Computed values

Al4BAs3Sb2 (space group R3m, rhombohedral) / SG4 / formation energy: 0.06 eV per atom
Ca3La4O9 (space group R32) / DFT-PBEsol / formation energy: -3.12 eV per atom
Au2ZnSnS3Se (space group P1, triclinic) / DFT-HSE06 / formation energy: -0.34 eV per atom
AgAl2AsSe2 (space group I-4m2, tetragonal) / DFT-HSE06 / formation energy: -0.71 eV per atom